Calculated properties

- zinc-blende GaAs [F-43m], Hf on Ga's site, charge 0, spin 1/2, about D2 symmetry, nucleus: As with 3 Ga at 2.45 to 2.46 Å and 1 Hf at 2.58 Å, 2.58 Å from the atom with the most spin, mean of 4 alike: HSE06 (remark: the isotropic part lacks core polarization; in a test radical the isotropic part was over 25% off the all-electron value) isotropic ⁷⁵As hyperfine coupling a -45.4 MHz, axial ⁷⁵As hyperfine coupling b (A∥ = a + 2b) 2.27 MHz